Simulation summary

crystal; symmetry; system; functional; remark; result
δ-Al3Ni2; -; +3% strain along [0001], no Poisson relaxation; DFT (PBEsol); -; "basal-plane ρ_e-ph at 300 K 5.004 micro-ohm cm; 300 K lattice-scattering resistivity along c 7.385 micro-ohm cm; electron-phonon mass enhancement parameter λ 0.143; electronic mean free path ℓ at 300 K 27.11 nm"
Ti3AlC; Pm-3m; -; LAK; -; DOS within ~0.2 eV of E_F 0.568 states/eV per atom
trigonal AlGaInN3; P3m1; (0001)-plane biaxial strain: -0.8%; DFT (PBEsol); -; "C33 374.2 GPa; C44 65.06 GPa; energy difference ΔE with respect to the unstrained lattice 2.052 meV/atom; mean in-plane normal stress in the tension-positive convention -2.981 GPa; ν_H 0.299; polycrystalline P-wave velocity 7.066 km/s"
HgZn2S3; I-4m2; -; PET-OMat-S (machine-learned potential); doubtful; "Tr(κ_L)/3 at 300 K 2.973 W/m-K; 300 K lattice thermal conductivity (LTC) transverse to the c axis 3.667 W/m-K; average lattice thermal conductivity of the isotopically pure crystal at 300 K 3.047 W/m-K"